First-principles data

Within hybrid DFT (HSE06), Ga3BN3P in P3m1 is found to have a calculated bandgap energy of 1.34 eV. The (001) face of YGaF6 (yttrium gallium fluoride) in Fm-3m (16.2 Å film) was studied in hybrid DFT (HSE06), where its calculated bandgap energy equals 7.32 eV. The (010) face of K5AuCl4 (potassium gold chloride) in C2/m (6.7 Å film) was studied in DFT (PBEsol), where its calculated bandgap energy equals 3.19 eV. Within hybrid DFT (HSE06), the (010) surface of NiV2O6 in Amm2 (8.0 Å film) is found to have a calculated bandgap energy of 1.85 eV.